Neutral Al on the P site (next to 3 Al and 1 In) in InAl4P3As2 [R3m] (calculated in a cell of 40 atoms) was studied in revTPSS, where its computed energy separation between the highest filled and lowest empty states equals 0.000 eV.
A Hg-for-In substitution in Cu2InAlO4 [R-3m] (1 out of 4) was studied in RPBE, where its computed energy separation between the highest filled and lowest empty states equals 0.000 eV.
In substituting for Si (next to 4 Si) in SnCSi6 [P-42m] (8.33% In) was studied in r2SCAN, where its computed energy separation between the highest filled and lowest empty states equals 0.000 eV.
Within GFN1-xTB (tight binding), a neutral missing Ge atom in GeSi11 [P3m1] (calculated in a cell of 48 atoms) is found to have a computed energy separation between the highest filled and lowest empty states of 0.000 eV.